| Formula | System | Theory | Remark | Result |
|---|---|---|---|---|
| coherently strained Al0.25Ga0.75N on GaN(0001) | Ga atom (bonded to 1 H at 1.84 Å and 4 N at 1.97 to 2.04 Å; bonded to the added H; 4.2 Å into the Al0.25Ga0.75N from the interface at the Ga face (0001) of GaN) at interstitial H (charge -1; 4.8 Å into the Al0.25Ga0.75N from the interface at the Ga face (0001) of GaN) in a stack | HSE06 ΔSCF | atoms' shifts narrowly missed their lab check; one small model of the interface; the alloy is an ordered stand-in | Ga 2p binding energy shift with respect to the same atom without the defect -0.70 eV |
| amorphous In-Ga-Zn-O (In:Ga:Zn = 1:4:1) | Ga atom (neighbours O at 1.87, 1.88, 1.91, 1.94 and 2.30 Å; nearest metal Zn at 2.98 Å; 2.84 Å from the defect) at interstitial H (charge +1; as a hydroxyl; nearest metals Ga at 2.3 Å, In at 2.5 Å, In at 2.5 Å, Ga at 2.6 Å and Ga at 2.8 Å) | LAK ΔSCF on r2SCAN geometries | not checked against measurements; a learned potential made the glass; without the cell's charged background, about 0.2 eV higher per unit of positive charge | Ga 2p binding energy relative to the average for gallium in the defect-free film 0.52 eV |
| amorphous InGaZnO4 | Ga atom (with a share of the trapped electrons; neighbours O at 1.89, 1.92 and 2.00 Å; nearest metal Zn at 2.60 Å; 1.37 Å from the defect) at an O vacancy holding one H (charge -1; as H on metal; the missing O was bonded to 2 Ga and 1 Zn; nearest metals Ga at 1.4 Å, Zn at 1.9 Å, Ga at 2.3 Å, Ga at 3.0 Å and Zn at 3.4 Å) | r2SCAN ΔSCF | not checked against measurements; a learned potential made the glass; it may ionize in a larger cell; metals trap two of the electrons, and in HSE06 such forms are almost never as stable as charge +1; without the cell's charged background, about 0.2 eV higher per unit of positive charge | Ga 2p binding energy relative to the average for gallium in the defect-free film -0.95 eV |
| α-GaN | cadmium incorporated on the gallium sublattice, charge -1, atom: Ga with 4 N at 1.89 to 1.96 Å, 3.2 Å from the defect | HSE06 ΔSCF on r2SCAN geometries | such values missed their lab check, which had only other elements | ΔEB(Ga 2p) relative to the perfect crystal -0.52 eV |